Calculated properties

| formula | system | theory | surface energy per unit area [J m-2] |
|---|---|---|---|
| tetragonal GeP | (110) surface plane, t_film = 7.5 Å | r2SCAN meta-GGA | 0.61 |